Calculated properties

monoclinic HfO2 (P21/c), N on O's site next to Ta on Hf's site, on the O site with 3 Hf neighbours at a mean 2.08 Å, net spin 1 μB at charge +3 and 0 μB at charge +2, in a metastable form at charge +2 | HISS (remark: one charge is never the lowest (negative U); the pair isn't bound at some charges; the host also self-traps holes; such values missed their lab check) | vertical PL energy, valence band hole captured by the defect at q = +2 0.97 eV | vertical optical transition energy for hole ionization at q = +3 3.76 eV
monoclinic ZrO2 (P21/c), vanadium (V, which isn't a vacancy) on Zr's site, net spin 0 μB at charge +1 and 1 μB at charge 0 | r²SCAN (remark: such values missed their lab check) | luminescence band width at 0 K for capture of an electron by the defect with charge +1 0.51 eV
cubic BAs (F-43m), Be on B's site next to Si on As's site, charge 0 | r²SCAN (remark: such values missed their lab check; one k-point can split like atoms by about 0.3 eV) | initial-state ΔEB(As 3d), defective minus perfect crystal, for a single atom 2.7 Å from the defect centre (lower signed value of 2 site types there) -0.64 eV | mean As 3d BE shift vs. defect-free bulk in the initial-state approximation (2 atoms 2.7 Å from the defect centre, higher-valued of 2 groups at this distance) -0.57 eV | average change in arsenic 3d binding energy from its perfect-crystal value for 2 atoms 3.5 Å from the defect center (initial-state approximation) -0.12 eV | average change in arsenic 3d binding energy from its perfect-crystal value for 3 atoms 4.2 Å from the defect center (initial-state approximation) 0.06 eV
Nb migration along the hcp Ru (101̄2)[12̄10] symmetric tilt GB | GGA-PBEsol (remark: the same calculation in r2SCAN missed its lab check) | ΔE for moving the solute from its most stable bulk Ru site to the segregation site (negative = downhill) -0.62 eV
wurtzite AlN, vacant N site adjacent to a Hf atom occupying an Al lattice site, charge -1, spin 1/2, about C1 symmetry, nucleus: Al with 3 N at 1.92 to 1.95 Å, 2.76 Å from the atom with the most spin | PBEsol on HSE06 geometries | quadrupole coupling constant CQ(²⁷Al) -7.77 MHz | local spin population from Voronoi analysis 0.059 electrons
silicon interfacial diffusion at the coincidence-lattice interface of Cu(111) against N-terminated WC-type TaN(0001), domain-matched at 4:3 surface unit cells, 30° twist, TaN carrying strains of -0.6% and -0.6% | RPBE (remark: the same calculation in r2SCAN missed its lab check; an idealized interface) | activation energy for diffusion along [1̄01] (including any defect formation energy) 1.00 eV | activation energy for diffusion along [12̄1] (including any defect formation energy) 1.00 eV | minimum activation energy over directions, referenced to bulk diffusion -0.56 eV | activation energy in the easiest direction minus the bulk value, plus the segregation energy -1.04 eV
monoclinic Ga₂O₃, vacant O site adjacent to a C atom occupying an O lattice site, on O bonded to 4 Ga at 2.01 Å on average and O bonded to 3 Ga at 1.87 Å on average, magnetization 0 μB per cell at charge +2 and 1 μB per cell at charge +1, not the lowest-energy form at charge +1 | r²SCAN (remark: one charge is never the lowest (negative U); from an extrapolated curve; such values missed their lab check) | reorganisation energy λ for q = +1, starting at the q = +2 equilibrium geometry 1.76 eV
cubic diamond (C), Hg substitutional, charge -1, spin 1/2, about C3v symmetry, nucleus: C with 4 C at 1.49 to 1.57 Å, 1.49 Å from the atom with the most spin, mean of 3 alike | r2SCAN on HSE06 geometries | local spin population from Voronoi analysis -0.005 electrons